compound  space group  theory  remark  E_mix (ref. BaAg2SnSe3Te and BaAg2SnS3Te, both P1) [meV/atom]
triclinic ordered BaAg2SnSe0.5S2.5Te  P1, triclinic  r²SCAN  doubtful: it includes the strain energy of another functional's geometry  1.532